r2SCAN predicts that Sr$_2$In$_2$Al in #12 has a reflectance at a wavelength of 450 nm of 57 %, a reflectance at a wavelength of 550 nm of 56 %, a reflectance at a wavelength of 633 nm of 53 % and a reflectance at a wavelength of 650 nm of 53 %.
r2SCAN predicts that HoPt in Pnma has a real dielectric function ε$_1$(633 nm) of 1.2 and an absorptive part ε$_2$ of the complex permittivity for 633 nm light of 13.